crystal	space group	system	method	result	experiment
PbSe	Pm-3m	-	r2SCAN+rVV10	bulk modulus 58 GPa	PbSe (cubic, Fm-3m): bulk modulus 47.7 GPa (from elastic constants)
anti-PbCl2-type Cs2Se	-	-	r2SCAN+rVV10	volume 42.7 Å³/atom	-
LuNiSi	P-62m	-	r2SCAN	bulk modulus 132 GPa	-
Rb2NaNiF6	I4/mmm	-	r2SCAN+U	volume 14.5 Å³/atom	-
orthorhombic HfK2As2	Ibam, No. 72	-	r2SCAN+rVV10	computed band gap 0.96 eV	-
TlCo2AlO6	C2/m	-	r2SCAN+rVV10	bulk modulus 133 GPa	-
trigonal LaNaS2	P-3m1, No. 164	-	an optimally tuned hybrid (PBE-based)	tuned share of exact exchange at short range 34.2 %; spread of the Wannier function that it's tuned on 2.42 Å²	-
triclinic Na6Si2O7	P1, No. 1	-	r2SCAN	volume 12.7 Å³/atom	-
tetragonal Al2Cu5Pt8	I4/m, No. 87	-	r2SCAN	formation energy -0.38 eV/atom	-
rhombohedral ZrFe3F13	R-3m, No. 166	-	r2SCAN	magnetic moment 0.00 μB/atom	-
tetragonal Ir2LaGe2	I4/mmm, No. 139	-	r2SCAN	volume 18.7 Å³/atom	-
monoclinic CrLi2O3	C2/c, No. 15	gap: own, wavelength: 589, thickness: 500	r2SCAN+U with independent particles and r2SCAN+U's gap, at long wavelengths	long-wave refractive index by independent particles 2.09; long-wave birefringence by independent particles 0.253	-
tetragonal Ni2CoMn	I4/mmm, No. 139	-	r2SCAN	largest atomic moment 3.48 μB; magnetisation 1.75 T; size of the spin polarisation at Fermi level 52 %; lead of parallel spins over the best other order 56 meV per magnetic atom	-
monoclinic CuNiO2H2F2	P2_1, No. 4	-	r2SCAN+rVV10	formation energy -1.49 eV/atom	-
NaVN2	Pna21	-	r2SCAN	volume 13.5 Å³/atom	-
m-ZrO2	-	-	PBEsol	formation energy -3.52 eV/atom	formation enthalpy -3.731 eV/atom (monoclinic)
rhombohedral Ga13Cu2Li4	R3m, No. 160	-	r2SCAN	formation energy -0.13 eV/atom	-
hexagonal CuYGe	P6_3/mmc, No. 194	-	r2SCAN	magnetic moment 0.00 μB/atom	-
tetragonal YLa2BC3	P4/mmm, No. 123	-	r2SCAN	computed band gap 0.00 eV	-
monoclinic Co2AgCl6	C2/m, No. 12	-	r2SCAN+U	largest atomic moment 2.67 μB; magnetisation 0.00 T; lead of parallel spins over the best other order -4 meV per magnetic atom	-
rhombohedral Sc7CoI12	R-3, No. 148	-	r2SCAN+U	density 4.67 g/cm³; energy above competing phases -15 meV/atom	-
monoclinic CoCs3O3F	P2_1/m, No. 11	-	r2SCAN+rVV10	largest atomic moment 2.73 μB; magnetisation 0.00 T; lead of parallel spins over the best other order -374 meV per magnetic atom	-
cubic UScBa2O6	Fm-3m, No. 225	-	PBE	largest atomic moment 0.84 μB; magnetisation 0.07 T; lead of parallel spins over the best other order 0.0 meV per magnetic atom	-
orthorhombic VTbO3	Pnma, No. 62	-	HSE06	volume 11.3 Å³/atom	-
tetragonal TaSr2O4	I4/mmm, No. 139	-	r2SCAN	density 6.85 g/cm³; cohesive energy 6.34 eV/atom; states at Fermi level 0.26 per eV per atom	-
Y2Mg2Ru	I4/mmm	-	PBE	volume 24.1 Å³/atom	-
monoclinic CaRaI4	P2/c, No. 13	-	HSEsol	computed least direct gap 4.63 eV; density 4.83 g/cm³; energy above competing phases 34 meV/atom	-
monoclinic InBiCs2I6	C2/m, No. 12	-	HSE06	computed least direct gap 1.03 eV	-
tetragonal MgK2P2	P-42_1m, No. 113	-	r2SCAN+rVV10	magnetic moment 0.00 μB/atom	-
orthorhombic CuK4O2I2	Fmmm, No. 69	-	r2SCAN+rVV10	largest atomic moment 0.59 μB; magnetisation 0.00 T; lead of parallel spins over the best other order -8.1 meV per magnetic atom	-
cubic Pt7Pd3Mn6	Pm-3m, No. 221	-	r2SCAN	density 14.06 g/cm³; energy above competing phases 64 meV/atom; cohesive energy 5.00 eV/atom; states at Fermi level 0.40 per eV per atom	-
orthorhombic TiPb2SiO6	Pmn2_1, No. 31	-	r2SCAN	volume 16.5 Å³/atom	-